DFT results

1. Eu2F2HI (#164): r²SCAN+rVV10 density 6.67 g/cm³, energy above competing phases 40 meV/atom, cohesive energy 4.44 eV/atom
2. B7C2N7 (#160): r²SCAN density 3.50 g/cm³, energy above competing phases 133 meV/atom, cohesive energy 6.81 eV/atom
3. BC3Ca2N3 (#1): r²SCAN density 2.00 g/cm³, energy above competing phases 516 meV/atom, cohesive energy 5.68 eV/atom
4. MnO6SnU (#149): r²SCAN+U density 7.48 g/cm³
5. ThZnSnO (P4/nmm): r²SCAN density 9.15 g/cm³, energy above competing phases 81 meV/atom, cohesive energy 5.11 eV/atom, states at Fermi level 0.08 per eV per atom
6. monoclinic double perovskite NbO6Sr2Y: GGA-PBE density 5.24 g/cm³, energy above competing phases -12 meV/atom, cohesive energy 6.42 eV/atom
7. Al3HfTiZr2 (#187): r²SCAN density 6.20 g/cm³, cohesive energy 5.17 eV/atom, states at Fermi level 0.41 per eV per atom
8. F6IrK2Na (#225): r²SCAN density 4.60 g/cm³, energy above competing phases -10 meV/atom, cohesive energy 4.05 eV/atom
9. LiS2Y (#166): r²SCAN density 3.25 g/cm³, energy above competing phases -51 meV/atom, cohesive energy 5.02 eV/atom
10. GaO4Ta (#12): r²SCAN+rVV10 density 7.05 g/cm³, energy above competing phases 33 meV/atom, cohesive energy 6.51 eV/atom
11. Zn2PN3 (Cmc21): r²SCAN density 5.40 g/cm³, cohesive energy 4.00 eV/atom
12. SrCrSiS4 (I-4): r²SCAN+rVV10 density 3.13 g/cm³, energy above competing phases 52 meV/atom, cohesive energy 4.59 eV/atom
13. H3In2Rb2 (#12): r²SCAN density 3.73 g/cm³, energy above competing phases 20 meV/atom, cohesive energy 2.13 eV/atom
14. C2Cl3NS2 (#2): r²SCAN+D3 density 2.17 g/cm³
15. BaCaP6 (#1): r²SCAN density 3.28 g/cm³, energy above competing phases 55 meV/atom, cohesive energy 3.79 eV/atom
16. NbSTa (#129): r²SCAN+rVV10 density 10.03 g/cm³, cohesive energy 6.85 eV/atom, states at Fermi level 0.59 per eV per atom
17. Th2ZrPt3Sn3 (Cm): r²SCAN density 11.20 g/cm³, cohesive energy 6.07 eV/atom
18. Bi5Cu4S10 (#12): GGA-PBE density 6.30 g/cm³, energy above competing phases 6 meV/atom, cohesive energy 3.31 eV/atom, states at Fermi level 0.41 per eV per atom [experimental value: density = 6.39 g/cm³ (single crystal, X-ray density, X-ray diffraction)]
19. B2Ir2La (#139): r²SCAN density 11.58 g/cm³, energy above competing phases 85 meV/atom, cohesive energy 6.88 eV/atom, states at Fermi level 0.29 per eV per atom
20. CaPtSn (#62): GGA-PBE density 8.56 g/cm³, energy above competing phases -75 meV/atom, cohesive energy 4.45 eV/atom, states at Fermi level 0.41 per eV per atom
21. FeMnO5Sr2 (#107): r²SCAN density 5.21 g/cm³, cohesive energy 5.27 eV/atom
22. As2Ni3SbSc3 (#189): GGA-PBE density 6.58 g/cm³, energy above competing phases 59 meV/atom, cohesive energy 4.84 eV/atom, states at Fermi level 0.29 per eV per atom
23. Fe2Li3O8 (#5): GGA-PBE density 2.54 g/cm³, energy above competing phases 69 meV/atom, cohesive energy 4.32 eV/atom, states at Fermi level 0.45 per eV per atom
24. Ga2(HPO3)3 (P1): GGA-PBE density 2.20 g/cm³, energy above competing phases 42 meV/atom, cohesive energy 4.62 eV/atom
25. AuSnF8 (Cc): r²SCAN density 5.55 g/cm³, energy above competing phases 37 meV/atom, cohesive energy 3.16 eV/atom
26. Ag3TmZn2 (#20): r²SCAN density 9.87 g/cm³, states at Fermi level 0.08 per eV per atom
27. O6Sr2TcV (#65): r²SCAN+U density 5.86 g/cm³, energy above competing phases 15 meV/atom
28. B2BaO6Si (#14): r²SCAN density 4.14 g/cm³, cohesive energy 6.49 eV/atom
29. OsSn2 (#225): GGA-PBE density 10.70 g/cm³, energy above competing phases 236 meV/atom, cohesive energy 4.68 eV/atom, states at Fermi level 0.92 per eV per atom
30. Gd2O9Y4 (#12): GGA-PBE density 6.33 g/cm³, energy above competing phases 40 meV/atom, cohesive energy 6.98 eV/atom
31. NiSeO3·H2O (#40): r²SCAN+U density 3.79 g/cm³, energy above competing phases -1 meV/atom
32. H3NO6S2 (#1), no spin: r²SCAN+D4 density 2.20 g/cm³